At the r2SCAN+rVV10 level, a vacuum-separated ZrO2 (101) slab containing 5 cation planes and constructed from the non-centrosymmetric orthorhombic structure (space group Pca2_1) (polar axis along c, clean surfaces) (remark: not checked against measurements) shows an energy of the parent bulk crystal relative to the bulk monoclinic (P21/c) phase of 34.8 meV per cation.
At the HSE06 on r2SCAN+rVV10 geometries level, a vacuum-separated Hf0.5Zr0.5O2 (011) slab containing 8 cation planes and constructed from the non-centrosymmetric orthorhombic structure (space group Pca2_1) (polar axis c, Hf and Zr in alternate planes, with 1 × (O added as a peroxide) on each face per 37 Å² cell, faces named by its polarization as cut) (remark: not checked against measurements) shows an energy of the parent bulk crystal relative to the bulk monoclinic (P21/c) phase of 66.5 meV per cation.